Calculated properties

Rh4Ni (space group R-3m), (0001) surface, 10.7 Å film; PBEsol+DMFT; calculated E<sub>g</sub> 0.00 eV